DFT results

Calculations on tetragonal WSi2 with r²SCAN yield a spin polarization of the current (negative for minority spin) of 0.00 %, a ħω_p (minimum over directions) of 2.62 eV, a largest principal value of the plasma frequency tensor of 2.95 eV, a ρλ product of 51.5 10⁻¹⁶ Ω m², a ρλ figure of merit along the optimum axis of 45.4 10⁻¹⁶ Ω m² and a ρ0λ along the worst transport axis of 55.3 10⁻¹⁶ Ω m².

With r²SCAN, we obtain for the Ti-Ta-Mo compound TiTa2Mo (Immm) a spin polarization of the current (negative for minority spin) of 0.00 %, a ħω_p (minimum over directions) of 4.51 eV, a largest principal value of the plasma frequency tensor of 6.88 eV, a ρλ product of 7.3 10⁻¹⁶ Ω m², a ρλ figure of merit along the optimum axis of 4.9 10⁻¹⁶ Ω m² and a ρ0λ along the worst transport axis of 11.3 10⁻¹⁶ Ω m².

With r²SCAN, we obtain for MgZr4C3 (magnesium zirconium carbide) (R-3m) a spin polarization of the current (negative for minority spin) of 0.00 %, a ħω_p (minimum over directions) of 2.16 eV, a largest principal value of the plasma frequency tensor of 2.85 eV, a ρλ product of 29.7 10⁻¹⁶ Ω m², a ρλ figure of merit along the optimum axis of 25.8 10⁻¹⁶ Ω m² and a ρ0λ along the worst transport axis of 42.6 10⁻¹⁶ Ω m².

With r²SCAN, we obtain for Pt5ZnP (platinum zinc phosphide) (P4/mmm) a spin polarization of the current (negative for minority spin) of 0.00 %, a ħω_p (minimum over directions) of 4.24 eV, a largest principal value of the plasma frequency tensor of 4.35 eV, a ρλ product of 15.0 10⁻¹⁶ Ω m², a ρλ figure of merit along the optimum axis of 14.8 10⁻¹⁶ Ω m² and a ρ0λ along the worst transport axis of 15.3 10⁻¹⁶ Ω m².

With r²SCAN, we obtain for Fe5AlSi4 (iron aluminum silicide) (P4/mmm) a spin polarization of the current (negative for minority spin) of 0.00 %, a ħω_p (minimum over directions) of 3.20 eV, a largest principal value of the plasma frequency tensor of 4.38 eV, a ρλ product of 19.1 10⁻¹⁶ Ω m², a ρλ figure of merit along the optimum axis of 16.3 10⁻¹⁶ Ω m² and a ρ0λ along the worst transport axis of 29.7 10⁻¹⁶ Ω m².

Calculations on Mo3B (Cmcm) with r²SCAN yield a spin polarization of the current (negative for minority spin) of 0.00 %, a ħω_p (minimum over directions) of 3.84 eV, a largest principal value of the plasma frequency tensor of 4.87 eV, a ρλ product of 11.2 10⁻¹⁶ Ω m², a ρλ figure of merit along the optimum axis of 9.2 10⁻¹⁶ Ω m² and a ρ0λ along the worst transport axis of 14.3 10⁻¹⁶ Ω m².

With r²SCAN, we obtain for the Mn-Au compound MnAu (P4/mmm) a spin polarization of the current (negative for minority spin) of 0.00 %, a ħω_p (minimum over directions) of 5.75 eV, a largest principal value of the plasma frequency tensor of 6.25 eV, a ρλ product of 11.5 10⁻¹⁶ Ω m², a ρλ figure of merit along the optimum axis of 10.3 10⁻¹⁶ Ω m² and a ρ0λ along the worst transport axis of 12.2 10⁻¹⁶ Ω m².

Calculations on Sc4Ni3Ga (R-3m) with r²SCAN yield a spin polarization of the current (negative for minority spin) of 0.00 %, a ħω_p (minimum over directions) of 4.01 eV, a largest principal value of the plasma frequency tensor of 4.51 eV, a ρλ product of 12.9 10⁻¹⁶ Ω m², a ρλ figure of merit along the optimum axis of 12.0 10⁻¹⁶ Ω m² and a ρ0λ along the worst transport axis of 15.0 10⁻¹⁶ Ω m².